Task: estimate the r²SCAN result for a vacant O site with 2 N occupying 2 adjacent O sites, near the amorphous Al2O3/amorphous SiO2 interface (0.6 Å from interface 1 on the amorphous Al2O3 side) (remark: one site in one model; a metastable level in HSE06; the glass itself may hold the carrier; involves a charge at which two N have bonded as N2 or its anion; the defect moves or rebonds away from this site; a nearby site is lower; a lower state of another sort isn't counted; includes a wider rearrangement of the stack; an unsure charge correction; the same calculation in HSE06 missed its lab check).
Answer: E(+3/+2) − E_V, with E_V of amorphous Al2O3 0.81 eV